NH2NH(ads) → NH2(ads) + NH(ads) on Ru(10-15) / rev-vdW-DF2 (remark: not checked against measurements) / reaction energy relative to isolated adsorbed species, without coadsorbate interactions -1.92 eV
surface reaction CHCHCHCHCH_ads → CHCHCCHCH_ads + H_ads on single-crystal Mo(110) / r²SCAN+rVV10//rev-vdW-DF2 (remark: not checked against measurements) / reaction energy relative to isolated adsorbed species, without coadsorbate interactions -0.53 eV